DFT results

## amorphous solid YSi, liquid-quenched, without atomic vibrations
r2SCAN + Kubo-Greenwood on PBEsol geometries results
remark: this method missed its lab check on glasses; a learned potential made the glass
residual resistivity: 295 μΩ cm

## NiSi2 in Fm-3m, randomly placed interstitial H atoms, 12.1 per 100 lattice sites, atoms at rest, averaged over directions
PBEsol + Kubo-Greenwood results
remark: not checked against measurements; over 15% unsure, as the sampled cells differ; many defects may have changed form on relaxing; not fully relaxed
residual resistivity: 38.5 μΩ cm
residual resistivity per defect concentration: 3.2 μΩ cm per % of sites

## intermetallic RuAl in Pm$\bar{3}$m, aluminum atoms randomly occupying ruthenium lattice sites, mean over directions with stationary atoms, defect-to-lattice-site ratio 6.1:100, or 12% of the ruthenium positions
LDA + Kubo-Greenwood on PBEsol geometries results
remark: not checked against measurements
residual resistivity: 57.0 μΩ cm
residual resistivity per defect concentration: 9.3 μΩ cm per % of sites

## MoSi2 in I4/mmm, randomly placed interstitial O atoms, 12.2 per 100 lattice sites, atoms at rest, averaged over directions
r2SCAN + Kubo-Greenwood on PBEsol geometries results
remark: not checked against measurements; the cells have too few levels near the Fermi level for a sure extrapolation; the true value may be far higher, owing to localization; it may even be an insulator; the host has few or slow carriers, so it may be off severalfold; a cell changed shape, which a film might not allow; not fully relaxed
residual resistivity: 1090 μΩ cm
residual resistivity per defect concentration: 90 μΩ cm per % of sites

## WSi2 in I4/mmm, randomly placed interstitial H atoms, 5.8 per 100 lattice sites, atoms at rest, averaged over directions
r2SCAN + Kubo-Greenwood on PBEsol geometries results
remark: not checked against measurements; over 15% unsure, as the sampled cells differ; the extrapolation to zero broadening is over 20% unsure; the host has few or slow carriers, so it may be off severalfold; functionals differ widely on it
residual resistivity: 14.7 μΩ cm
residual resistivity per defect concentration: 2.5 μΩ cm per % of sites

## amorphous solid NiAl, liquid-quenched, without atomic vibrations
r2SCAN + Kubo-Greenwood on PBEsol geometries results
remark: this method missed its lab check on glasses; a learned potential made the glass
residual resistivity: 95.2 μΩ cm

## HfN (hafnium nitride) in Fm$\bar{3}$m, tungsten atoms randomly occupying hafnium lattice sites, mean over directions with stationary atoms, defect-to-lattice-site ratio 2.9:100, or 6% of the hafnium positions
LDA + Kubo-Greenwood on PBEsol geometries results
remark: not checked against measurements
residual resistivity: 21.0 μΩ cm
residual resistivity per defect concentration: 7.3 μΩ cm per % of sites

## TiAl in P4/mmm, randomly placed Al vacancies, 2.9 per 100 lattice sites, or 6% of the Al sites, atoms at rest, averaged over directions
r2SCAN + Kubo-Greenwood on PBEsol geometries results
remark: not checked against measurements; the extrapolation to zero broadening is over 20% unsure
residual resistivity: 26.1 μΩ cm
residual resistivity per defect concentration: 8.9 μΩ cm per % of sites

## intermetallic Al$_{3}$Ta in I4/mmm, randomly distributed Al vacancies, D0₂₂ structure, 6.2 defects per 100 lattice sites, i.e. 8% of the Al sublattice, static lattice, directionally averaged
PBEsol + Kubo-Greenwood results
remark: not checked against measurements; unreliable and perhaps mostly an artifact, as the method gives even the perfect crystal a sizable resistivity; the host has few or slow carriers, so it may be off severalfold; spin-orbit coupling, which is left out, would probably raise it
residual resistivity: 134 μΩ cm
residual resistivity per defect concentration: 21 μΩ cm per % of sites

## intermetallic RhAl in Pm$\bar{3}$m, nitrogen atoms inserted at random interstitial positions, N$_{defects}$/N$_{sites}$ = 6.1/100, static ions, directional average
r2SCAN + Kubo-Greenwood on PBEsol geometries results
remark: not checked against measurements; a cell changed shape, which a film might not allow; not fully relaxed
residual resistivity: 177 μΩ cm
residual resistivity per defect concentration: 29 μΩ cm per % of sites

## Ta$_{2}$N (tantalum nitride) in P$\bar{3}$m1, sulfur atoms randomly occupying nitrogen lattice sites, mean over directions with stationary atoms, defect-to-lattice-site ratio 12.1:100, or 36% of the nitrogen positions
PBEsol + Kubo-Greenwood results
remark: not checked against measurements
residual resistivity: 68.2 μΩ cm
residual resistivity per defect concentration: 5.6 μΩ cm per % of sites

## intermetallic Al$_{3}$Zr in I4/mmm, zirconium atoms randomly occupying aluminum lattice sites, Al3Zr-type structure, defects on 4% of Al positions, 2.9 per 100 lattice sites overall, static atoms, direction-averaged
LDA + Kubo-Greenwood on PBEsol geometries results
remark: not checked against measurements
residual resistivity: 98.9 μΩ cm
residual resistivity per defect concentration: 34 μΩ cm per % of sites